compound & method & remark & r_Ru–Si (new bond in product 1) [Å] & MBO(Ru–Si) for the new bond in the first product & Ru Hirshfeld charge (first product) [e] \\
\hline
gas-phase formation of Ru(SiCl₃)F₄ and SiCl₃F from RuF₅ and Si₂Cl₆ by silylation & ωB97X-D3(BJ) & a species has a lower, rearranged form & 2.44 & 0.81 & 0.74 \\